| formula | system | method | DOS within ~0.4 eV of EF [states/eV per atom] |
|---|---|---|---|
| Zr2CS MAX phase | Se replacing S, sublattice concentration 1/8 | revTPSS | 0.234 |